Q: What does r2SCAN give for D019 Mg₃Y?
A: The calculated density is 2.680 g/cc, the average nearest-neighbour interatomic distance is 3.207 Å, the lattice parameter a is 6.699 Å, the lattice parameter c is 5.161 Å and the average of the 12 shortest interatomic distances from the Mg site is 3.281 Å.

Q: What does PBEsol give for PbSnSi₂O₈ in Cmm2, No. 35?
A: The calculated density is 6.857 g/cc, the average nearest-neighbour interatomic distance is 1.843 Å, the lattice parameter a is 6.348 Å, the b-axis lattice constant is 6.430 Å, the lattice parameter c is 6.052 Å and the average of the 6 shortest interatomic distances from the Pb site is 2.126 Å.